First-principles data

La2GaNiB2N2 (P-4m2) was studied in PBEsol+DMFT, where its maximum PM-phase persistent d-shell moment equals 0.074 μ_B, its largest instantaneous d-electron local moment equals 1.030 μ_B and its quasi-particle mass in units of the bare band mass equals 1.111.